HSE03 predicts that a (010)-oriented surface of KCaBrI2 (P2_1/m, monoclinic) (9.1 Å thin film) has an IP of 6.63 eV.